Within r2SCAN+U+rVV10, MoAlO$_3$ (P2$_1$/m, monoclinic) is found to have a largest atom-resolved magnetic moment of 1.70 Bohr magnetons, a μ_0M_s of 0.00 T and an energy of the lowest non-ferromagnetic order relative to the ferromagnetic state of -92 meV per magnetic atom. Hf4GaAlC2 (P-6m2) was studied in GGA-PBEsol, where its rigidity modulus equals 110 GPa and its Young's modulus E equals 263 GPa. Mo$_4$IrTi$_3$Cu$_{24}$Se$_{32}$ (Cm, monoclinic) was studied in r²SCAN (remark: the magnetic order is undecided), where its magnetization M equals 0.02 μB per atom. When GaSe (P63/mmc) is measured, the density is 5.03 g/cm³ (hexagonal). beta-gallium(II) selenide (P6$_3$/mmc, hexagonal) was studied in r2SCAN+rVV10, where its D$_{calc}$ equals 5.02 g/cm³ and its cohesive energy per atom equals 3.54 eV per atom. Within r²SCAN, Nb3Mo (P4/mmm) is found to have a ΔH$_f$ of -0.07 eV per atom. Within r2SCAN+rVV10, the (10-13) surface of GeSiTe$_3$ (P-31m, trigonal) is found to have a surface energy γ of 0.26 J m⁻². The (01-12) surface of Ga$_{41}$Mo$_8$ (R-3, rhombohedral) was studied in r²SCAN (remark: perhaps lowered by a distortion), where its surface energy γ equals 1.06 J m⁻². IrFe$_2$ (I4/mmm, tetragonal) was studied in r²SCAN, where its ΔH$_f$ equals -0.17 eV per atom.